Calculated properties

crystal	symmetry	case	method	remark	result
In2Nb3Mo3O12	Pmm2	(100) surface	r²SCAN	-	work function 4.94 eV
tetragonal SnGa₂BeP₄	I-4, No. 82	-	r²SCAN	-	bulk modulus 83 GPa
cubic Os₂TaZr (110) surface	Fm-3m, No. 225	-	r²SCAN	-	work function 4.40 eV
cubic CuW₂₆	Im-3m, No. 229	nonmagnetic calculation	r²SCAN	-	formation energy 0.07 eV/atom
KCu4TeS2	P4/mmm	-	r²SCAN	-	density 5.33 g/cm³; energy above competing phases -11 meV/atom; cohesive energy 3.56 eV/atom; states at Fermi level 0.17 per eV per atom
tetragonal ZnSr₂Ge₂OSe₆ (201) surface	P-42₁m, No. 113	-	r2SCAN+rVV10	-	surface energy 0.58 J/m2
monoclinic V₂ZnCeO₈	C2/m, No. 12	-	HSE	-	volume 13.9 Å³/atom
tetragonal CuPt₆IrSi₄	P-42m, No. 111	-	r²SCAN	-	net magnetic moment 0.00 μB/atom
orthorhombic Hg₂GeO₄ (010) surface	Fddd, No. 70	on: cation	r²SCAN	with the NH3 split	adsorption energy of NH3 on a metal or metalloid ion -1.28 eV
tetragonal BaKHO	P4/nmm, No. 129	-	r²SCAN	-	net magnetic moment 0.00 μB/atom
cubic Mg₂C	Fm-3m, No. 225	-	HSE	-	theoretical least direct gap 2.31 eV
beta-HfB₂O₅	-	lithium interstitial	r2SCAN, against HSE06's band edges	-	defect's donor level, below the conduction-band bottom 0.93 eV; defect's deepest level, from the nearer band edge 0.93 eV
orthorhombic YGe	Cmcm, No. 63	-	r²SCAN	-	bulk modulus 70 GPa
sodalite-type Al₆Sr₄O₁₂Te	-	-	r²SCAN	-	density 3.33 g/cm³; energy above competing phases -14 meV/atom; cohesive energy 6.06 eV/atom
triclinic Cu₂₄AsSe₉S₂	P1, No. 1	-	r²SCAN	-	density 6.69 g/cm³; energy above competing phases 37 meV/atom; states at Fermi level 0.15 per eV per atom
Sn3GeO6	R3	N on O's site	the study of a defect (r2SCAN+rVV10, against HSE06's band edges, with one trapped carrier's self-interaction removed)	-	defect's formation energy in mid-gap, under the growth that favours it 1.43 eV